Formula & Space group & Case & Method & Result \\
\hline
PdRhScMg & - & (110) thin film, ~11 Å thick, outermost Mg replaced by Li & GGA-PBEsol & work function 4.0 eV \\
orthorhombic rubidium difluoroiodate & #29 & (100) surface plane, 8.4-Å-thick slab & GGA-PBEsol & surface energy 0.2 J/m2 \\
orthorhombic La$_2$Sb & #62 & (001) surface plane, 21.0-Å-thick slab & r2SCAN+SOC & density of states within about 0.2 eV of the Fermi level 1.103 states/eV per atom \\
Fe6CoPt2Ni & P4mm & (110) surface, 3.8 Å film & SevenNet-l3i5 (machine-learned potential) & surface energy 1.4 J/m2 \\